DFT results

* the gas-phase dissociation MoO2Cl2(thf)⁺ (in loosely held pieces) → MoO2Cl2 + THF⁺, thf: tetrahydrofuran: ωB97M-V//ωB97X-D3(BJ) (remark: not checked against measurements) ΔE_diss(0 K) 0.43 eV
* the gas-phase dissociation CoH(iPr-amd)⁺ → CoH + iPr-amd⁺ (rearranged), iPr-amd: N,N'-diisopropylacetamidinato: ωB97M-V//ωB97X-D3(BJ) (remark: not checked against measurements; a ground state's spin is unsure) ΔE_diss(0 K) 1.73 eV
* gas-phase dissociation Si(NMe2)3(OiPr)⁺ → Si(NMe2)2(OiPr) + NMe2⁺ (rearranged): ωB97M-V//ωB97X-D3(BJ) (remark: not checked against measurements) ΔE_diss(0 K) 2.91 eV
* the gas-phase dissociation Zr(tBu)(OMe)3⁺ → Zr(OMe)3⁺ + tBu: ωB97M-V//ωB97X-D3(BJ) (remark: not checked against measurements) ΔE_diss(0 K) 1.65 eV
* gas-phase dissociation BMe2(dmae)⁺ (in loosely held pieces) → BMe2⁺ + dmae, dmae: 2-dimethylaminoethoxo: ωB97M-V//ωB97X-D3(BJ) (remark: not checked against measurements) ΔE_diss(0 K) 4.18 eV
* gas-phase dissociation SbMe2(NHtBu)⁺ → SbMe(NHtBu) + CH3⁺: ωB97M-V//ωB97X-D3(BJ) (remark: not checked against measurements) ΔE_diss(0 K) 4.76 eV
* gas-phase dissociation Nb(iPr)F4⁺ → Nb(iPr)F3⁺ + F: ωB97M-V//ωB97X-D3(BJ) (remark: not checked against measurements) ΔE_diss(0 K) 3.50 eV
* gas-phase dissociation Mo(CO)4(py)⁻ → Mo(CO)3(py)⁻ + CO, py: pyridine: ωB97M-V//ωB97X-D3(BJ) (remark: not checked against measurements) ΔE_diss(0 K) 1.09 eV
* the gas-phase dissociation AlMe2(iPr-amd)⁺ → AlMe2⁺ + iPr-amd, iPr-amd: N,N'-diisopropylacetamidinato: ωB97M-V//ωB97X-D3(BJ) (remark: not checked against measurements) ΔE_diss(0 K) 3.81 eV
* gas-phase dissociation MoCl5(py)⁻ → MoCl4(py)⁻ + Cl, py: pyridine: ωB97M-V//ωB97X-D3(BJ) (remark: not checked against measurements; far from the other functionals) ΔE_diss(0 K) 2.97 eV
* gas-phase dissociation FeCp(SiH3)(CO)2⁺ → Fe(SiH3)(CO)2⁺ (rearranged) + Cp: ωB97M-V//ωB97X-D3(BJ) (remark: not checked against measurements; the double hybrid and the other functionals disagree; spin-contaminated) ΔE_diss(0 K) 3.83 eV
* the gas-phase dissociation MnEt(CO)5⁻ → Mn(CO)5 + C2H5⁻: ωB97M-V//ωB97X-D3(BJ) (remark: not checked against measurements) ΔE_diss(0 K) 2.46 eV
* gas-phase dissociation Cr(CO)5(CNMe)⁻ (in loosely held pieces) → Cr(CO)5 + CNMe⁻ (as loosely held pieces), CNMe: methyl isocyanide: ωB97M-V//ωB97X-D3(BJ) (remark: not checked against measurements) ΔE_diss(0 K) 2.47 eV
* gas-phase dissociation Ti(NH2)2(NMe2)2⁺ → Ti(NH2)2(NMe2) + NMe2⁺ (rearranged): ωB97M-V//ωB97X-D3(BJ) (remark: not checked against measurements) ΔE_diss(0 K) 1.86 eV
* the gas-phase dissociation Mg(OH)(hfac)⁻ → Mg(OH) + hfac⁻, hfac: hexafluoroacetylacetonato: ωB97M-V//ωB97X-D3(BJ) (remark: not checked against measurements) ΔE_diss(0 K) 3.37 eV
* gas-phase dissociation MnCp(CO)(N2)⁻ → MnCp(CO)⁻ + N2: ωB97M-V//ωB97X-D3(BJ) (remark: not checked against measurements; spin-contaminated) ΔE_diss(0 K) 0.35 eV